Computed values

## reaction [VO2(OH)2]⁻ + C2H5NO2 ⇌ [VO2(C2H4NO2)(OH)]⁻ + H2O in aqueous solution, ligand, in any protonation state: glycinate
r2SCAN-D4/SMD//B3LYP-D4 with 12 explicit outer waters results
remark: not checked against measurements, and ωB97M-V/SMD's mean absolute error on binding constants is 1.8 log units
base-10 logarithm of the equilibrium constant at 25 °C: -3.7

## ligand-exchange equilibrium [MoO2(C2H4NO2)(OH)(H2O)] + C2H5NO2 ⇌ [MoO2(C2H4NO2)(C2H5NO2)(OH)] + H2O in water, ligand, in any protonation state: glycinate
ωB97M-V/SMD//B3LYP-D4 with 12 explicit outer waters plus a DLPNO-CCSD(T) correction found without them results
remark: not checked against measurements, and ωB97M-V/SMD's mean absolute error on binding constants is 1.8 log units
base-10 logarithm of the equilibrium constant at 25 °C: 1.2

## the aqueous equilibrium [SbF2(OH)(H2O)2] + HF ⇌ [SbF3(H2O)2] + H2O
DLPNO-CCSD(T)/CBS//B3LYP-D4 plus ωB97M-V/SMD solvation with no outer waters results
remark: not checked against measurements, and ωB97M-V/SMD's mean absolute error on binding constants is 8.1 log units
base-10 logarithm of the equilibrium constant at 25 °C: 5.3

## aqueous equilibrium [TiCl(OH)(H2O)4]²⁺ + Cl⁻ + H⁺ ⇌ [TiCl2(H2O)4]²⁺ + H2O
ωB97M-V/C-PCM//B3LYP-D4 with no outer waters and a literature proton hydration energy results
remark: not checked against measurements, and ωB97M-V/SMD's mean absolute error on binding constants is 8.1 log units
base-10 logarithm of the equilibrium constant at 25 °C: -12.1

## reaction [TiO(OH)4]²⁻ + C2H4O3 ⇌ [TiO(C2H2O3)(OH)2]²⁻ + 2 H2O in aqueous solution, ligand, in any protonation state: glycolate
ωB97M-V/SMD//B3LYP-D4 with no outer waters results
remark: not checked against measurements, and ωB97M-V/SMD's mean absolute error on binding constants is 8.1 log units
base-10 logarithm of the equilibrium constant at 25 °C: 15.6
standard Gibbs free energy of reaction at 25 °C: -89.2 kJ/mol

## aqueous complexation of [MoO2(C2O4)(H2O)2] by C2H2O4 to produce [MoO2(C2HO4)2(H2O)2], ligand, in any protonation state: oxalate
PBE0-D3(BJ)/SMD//B3LYP-D4 with 12 explicit outer waters results
remark: not checked against measurements, and ωB97M-V/SMD's mean absolute error on binding constants is 1.8 log units; a species often fell apart among outer waters
base-10 logarithm of the equilibrium constant at 25 °C: -8.2

## ligand-exchange equilibrium [Hf(OH)2(H2O)6]²⁺ + C2H4O2 ⇌ [Hf(C2H3O2)(OH)(H2O)4]²⁺ + 3 H2O in water, ligand, in any protonation state: acetate
DLPNO-CCSD(T)/CBS//B3LYP-D4 plus ωB97M-V/SMD solvation with no outer waters results
remark: not checked against measurements, and ωB97M-V/SMD's mean absolute error on binding constants is 8.1 log units
base-10 logarithm of the equilibrium constant at 25 °C: 7.9

## ligand substitution in aqueous medium ([TaO(OH)3(H2O)2] + C5H8O2 ⇄ [Ta(C5H7O2)(OH)4] + 2 H2O), ligand, in any protonation state: acetylacetonate
DLPNO-CCSD(T)/CBS//B3LYP-D4 plus ωB97M-V/SMD solvation with no outer waters results
remark: not checked against measurements, and ωB97M-V/SMD's mean absolute error on binding constants is 8.1 log units
base-10 logarithm of the equilibrium constant at 25 °C: 2.8

## Zr(OH)4(H2O)2(aq) + H⁺ + H2PO2⁻ = Zr(H2PO2)(OH)3(H2O)2(aq) + H2O, ligand, in any protonation state: hypophosphite
ωB97M-V/SMD//B3LYP-D4 with no outer waters and a literature proton hydration energy results
remark: not checked against measurements, and ωB97M-V/SMD's mean absolute error on binding constants is 8.1 log units
base-10 logarithm of the equilibrium constant at 25 °C: 11.8
standard Gibbs free energy of reaction at 25 °C: -67.1 kJ/mol

## ligand substitution in aqueous medium ([Ti(OH)4(H2O)2] + C4H7NO4 ⇄ [Ti(C4H6NO4)(OH)3(H2O)] + 2 H2O), ligand, in any protonation state: L-aspartate
ωB97M-V/SMD//B3LYP-D4 with 12 explicit outer waters results
remark: not checked against measurements, and ωB97M-V/SMD's mean absolute error on binding constants is 1.8 log units
base-10 logarithm of the equilibrium constant at 25 °C: 7.0
standard Gibbs free energy of reaction at 25 °C: -39.9 kJ/mol

## aqueous complexation of [Ge(OH)4] by C2H5NO2 to produce [Ge(C2H4NO2)(OH)3(H2O)], ligand, in any protonation state: glycinate
ωB97M-V/SMD//B3LYP-D4 with no outer waters results
remark: not checked against measurements, and ωB97M-V/SMD's mean absolute error on binding constants is 8.1 log units
base-10 logarithm of the equilibrium constant at 25 °C: -2.1
standard Gibbs free energy of reaction at 25 °C: 11.8 kJ/mol

## the aqueous equilibrium [TaF2(OH)4]⁻ + HF ⇌ [TaOF3(OH)(H2O)]⁻ + H2O
r2SCAN-D4/SMD//B3LYP-D4 with no outer waters results
remark: not checked against measurements, and ωB97M-V/SMD's mean absolute error on binding constants is 8.1 log units
base-10 logarithm of the equilibrium constant at 25 °C: 10.3

## the aqueous equilibrium [WO(OH)3(H2O)2] + HF ⇌ [WOF(OH)2(H2O)2] + H2O
ωB97M-V/C-PCM//B3LYP-D4 with no outer waters results
remark: not checked against measurements, and ωB97M-V/SMD's mean absolute error on binding constants is 8.1 log units
base-10 logarithm of the equilibrium constant at 25 °C: 7.6

## the aqueous equilibrium [NbO(OH)4(H2O)]⁻ + C3H4O4 ⇌ [NbO(C3H2O4)(OH)2(H2O)]⁻ + 2 H2O, ligand, in any protonation state: malonate
DLPNO-CCSD(T)/CBS//B3LYP-D4 plus ωB97M-V/SMD solvation with no outer waters results
remark: not checked against measurements, and ωB97M-V/SMD's mean absolute error on binding constants is 8.1 log units
base-10 logarithm of the equilibrium constant at 25 °C: 13.8

## addition of H⁺ and Cl⁻ to neutral [NbO(OH)3(H2O)2] in water to form [NbOCl(OH)2(H2O)2] with elimination of H2O
r2SCAN-D4/SMD//B3LYP-D4 with 12 explicit outer waters results
remark: not checked against measurements, and ωB97M-V/SMD's mean absolute error on binding constants is 1.8 log units
base-10 logarithm of the equilibrium constant at 25 °C: -2.8

## ligand substitution in aqueous medium ([TaO(OH)3(H2O)2] + C6H8O7 ⇄ [Ta(C6H6O7)(OH)3(H2O)] + 2 H2O), ligand, in any protonation state: citrate
LC-ωPBE-D3(BJ)/SMD//B3LYP-D4 with no outer waters results
remark: not checked against measurements, and ωB97M-V/SMD's mean absolute error on binding constants is 8.1 log units
base-10 logarithm of the equilibrium constant at 25 °C: 14.4

## addition of H⁺ and Cl⁻ to neutral [Zr(OH)4(H2O)2] in water to form [ZrCl(OH)3(H2O)2] with elimination of H2O
r2SCAN-D4/SMD//B3LYP-D4 with no outer waters and a literature proton hydration energy results
remark: not checked against measurements, and ωB97M-V/SMD's mean absolute error on binding constants is 8.1 log units
base-10 logarithm of the equilibrium constant at 25 °C: 11.6

## the aqueous equilibrium [WO(O2)2(H2O)2] + H2O2 ⇌ [WO(HO2)(H2O2)(O2)(OH)] + H2O, ligand, in any protonation state: peroxide
r2SCAN-D4/SMD//B3LYP-D4 with no outer waters results
remark: not checked against measurements, and ωB97M-V/SMD's mean absolute error on binding constants is 8.1 log units
base-10 logarithm of the equilibrium constant at 25 °C: -5.0

## addition of H⁺ and Cl⁻ to neutral [NbOCl(OH)2(H2O)2] in water to form [NbOCl2(OH)(H2O)2] with elimination of H2O
ωB97M-V/SMD//B3LYP-D4 with 12 explicit outer waters plus a DLPNO-CCSD(T) correction found without them results
remark: not checked against measurements, and ωB97M-V/SMD's mean absolute error on binding constants is 1.8 log units
base-10 logarithm of the equilibrium constant at 25 °C: 1.5

## aqueous equilibrium [WO3(OH)]⁻ + C2H2O4 ⇌ [WO2(C2O4)(OH)(H2O)]⁻, ligand, in any protonation state: oxalate
r2SCAN-D4/SMD//B3LYP-D4 with no outer waters results
remark: not checked against measurements, and ωB97M-V/SMD's mean absolute error on binding constants is 8.1 log units
base-10 logarithm of the equilibrium constant at 25 °C: 10.7

## aqueous equilibrium [SiO(OH)3]⁻ + C6H6O3 ⇌ [Si(C6H5O3)(OH)4]⁻, ligand, in any protonation state: maltolate
ωB97M-V/SMD//B3LYP-D4 with 12 explicit outer waters plus a DLPNO-CCSD(T) correction found without them results
remark: not checked against measurements, and ωB97M-V/SMD's mean absolute error on binding constants is 1.8 log units
base-10 logarithm of the equilibrium constant at 25 °C: -2.7

## ligand substitution in aqueous medium ([Sn(OH)4(H2O)2] + C3H4O4 ⇄ [Sn(C3H2O4)(OH)2(H2O)2] + 2 H2O), ligand, in any protonation state: malonate
r2SCAN-D4/SMD//B3LYP-D4 with 12 explicit outer waters results
remark: not checked against measurements, and ωB97M-V/SMD's mean absolute error on binding constants is 1.8 log units
base-10 logarithm of the equilibrium constant at 25 °C: 5.6

## the aqueous equilibrium [Ta(C2O4)(OH)3(H2O)] + C2H2O4 ⇌ [TaO(C2HO4)(C2O4)(H2O)2] + H2O, ligand, in any protonation state: oxalate
ωB97M-V/SMD//B3LYP-D4 with 12 explicit outer waters results
remark: not checked against measurements, and ωB97M-V/SMD's mean absolute error on binding constants is 1.8 log units
base-10 logarithm of the equilibrium constant at 25 °C: 4.3
standard Gibbs free energy of reaction at 25 °C: -24.5 kJ/mol

## ligand substitution in aqueous medium ([Ti(OH)4(H2O)2] + C4H6O5 ⇄ [Ti(C4H3O5)(OH)(H2O)2] + 3 H2O), ligand, in any protonation state: L-malate
DLPNO-CCSD(T)/CBS//B3LYP-D4 plus ωB97M-V/SMD solvation with no outer waters results
remark: not checked against measurements, and ωB97M-V/SMD's mean absolute error on binding constants is 8.1 log units
base-10 logarithm of the equilibrium constant at 25 °C: 14.1

## Ta(SO4)(OH)3(H2O)2(aq) + H⁺ + HSO4⁻ = Ta(SO4)2(OH)(H2O)3(aq) + H2O, ligand, in any protonation state: sulfate
ωB97M-V/C-PCM//B3LYP-D4 with no outer waters and a literature proton hydration energy results
remark: not checked against measurements, and ωB97M-V/SMD's mean absolute error on binding constants is 8.1 log units
base-10 logarithm of the equilibrium constant at 25 °C: -11.8

## aqueous equilibrium [VOF(OH)2] + HF + H2O ⇌ [VOF2(OH)(H2O)2]
r2SCAN-D4/SMD//B3LYP-D4 with 12 explicit outer waters results
remark: not checked against measurements, and ωB97M-V/SMD's mean absolute error on binding constants is 1.8 log units; a species often fell apart among outer waters; a species may have a lower form
base-10 logarithm of the equilibrium constant at 25 °C: -0.7

## aqueous equilibrium [MoO3(OH)]⁻ + C2H5NO2 ⇌ [MoO3(C2H4NO2)(H2O)]⁻, ligand, in any protonation state: glycinate
PBE0-D3(BJ)/SMD//B3LYP-D4 with no outer waters results
remark: not checked against measurements, and ωB97M-V/SMD's mean absolute error on binding constants is 8.1 log units
base-10 logarithm of the equilibrium constant at 25 °C: -2.6

## addition of H⁺ and Cl⁻ to neutral [MoOCl(OH)2(H2O)2] in water to form [MoOCl2(OH)(H2O)2] with elimination of H2O
PBE0-D3(BJ)/SMD//B3LYP-D4 with 12 explicit outer waters results
remark: not checked against measurements, and ωB97M-V/SMD's mean absolute error on binding constants is 1.8 log units
base-10 logarithm of the equilibrium constant at 25 °C: -0.5

## ligand-exchange equilibrium [ReO3(OH)(H2O)] + H2O2 ⇌ [ReO2(O2)(OH)(H2O)] + H2O in water, ligand, in any protonation state: peroxide
LC-ωPBE-D3(BJ)/SMD//B3LYP-D4 with no outer waters results
remark: not checked against measurements, and ωB97M-V/SMD's mean absolute error on binding constants is 8.1 log units
base-10 logarithm of the equilibrium constant at 25 °C: -4.3

## ligand substitution in aqueous medium ([WO2(OH)2(H2O)2] + C6H5NO2 ⇄ [WO2(C6H4NO2)(OH)(H2O)] + 2 H2O), ligand, in any protonation state: picolinate
r2SCAN-D4/SMD//B3LYP-D4 with no outer waters results
remark: not checked against measurements, and ωB97M-V/SMD's mean absolute error on binding constants is 8.1 log units
base-10 logarithm of the equilibrium constant at 25 °C: 5.0

## ligand substitution in aqueous medium ([TaO(OH)3(H2O)2] + C4H4O4 ⇄ [Ta(C4H2O4)(OH)3(H2O)] + 2 H2O), ligand, in any protonation state: maleate
DLPNO-CCSD(T)/CBS//B3LYP-D4 plus ωB97M-V/SMD solvation with no outer waters results
remark: not checked against measurements, and ωB97M-V/SMD's mean absolute error on binding constants is 8.1 log units
base-10 logarithm of the equilibrium constant at 25 °C: 3.0

## aqueous complexation of [SiF(OH)3] by HF to produce [SiF2(OH)2(H2O)]
r2SCAN-D4/SMD//B3LYP-D4 with 12 explicit outer waters results
remark: not checked against measurements, and ωB97M-V/SMD's mean absolute error on binding constants is 1.8 log units
base-10 logarithm of the equilibrium constant at 25 °C: -0.9